Simulation summary

Co substituting for Mo at the coincidence interface of tetragonal MoSi2(110) with Si-terminated 3C-SiC(111) (one solute atom per 0.71 nm², matched at 4:9 surface cells, rotated by 0.1°, SiC strained by -2% and -2.3%) was studied in DFT (r2SCAN) (remark: not checked against measurements; an idealized interface, with no sites tried inside the SiC; includes a transfer of charge that parted faces wouldn't have), where its segregation energy at the SiC fracture surface relative to substitutional solute in bulk MoSi2 (negative if favourable) equals 0.09 eV.

Within HSE06 at r2SCAN's lattice, a Li–B defect pair (Li_Al–B_Al) in wurtzite aluminum nitride (charge -2, C1 symmetry, local vibrational mode: the only one, mainly a stretch of N-B) (remark: may lie within the host's longitudinal optical band) is found to have a harmonic vibrational wavenumber of 924 cm⁻¹.

Within r2SCAN on HSE06 geometries, Ni on Si's site in zinc-blende SiGe [F-43m] (an ordered alloy, charge -1, spin 1/2, about Cs symmetry, nucleus: Si with 4 Ge at 2.40 to 2.43 Å, 3.96 Å from the atom with the most spin, mean of 2 alike) (remark: not the lowest state that a search found; not HSE06's ground state; the isotropic part lacks core polarization) is found to have an isotropic hyperfine interaction with the ²⁹Si nucleus of 8.18 MHz and an anisotropic ²⁹Si hyperfine constant b (A∥ = a + 2b) of 1.04 MHz.

Within hybrid DFT (HSE06), a Zn–Fe defect pair (Zn_Ga–Fe_Ga) in monoclinic gallium oxide (charge +1, spin 3/2, on the Ga site with 4 O at a mean 1.84 Å and the Ga site with 6 O at a mean 2.00 Å, about C1 symmetry, nucleus: Fe with 6 O at 1.72 to 2.00 Å, part of the defect and with the most spin) (remark: transition-metal guests' couplings missed their lab check; the ground state is unsure; the orbital term is left out, and may be large) is found to have a ⁵⁷Fe hyperfine principal value of smallest magnitude of -11.5 MHz, a ⁵⁷Fe hyperfine principal value of intermediate magnitude of -14.1 MHz, a ⁵⁷Fe hyperfine A-tensor principal value (largest in magnitude) of -15.8 MHz and a core polarisation contribution to the ⁵⁷Fe Fermi contact coupling of -31.1 MHz.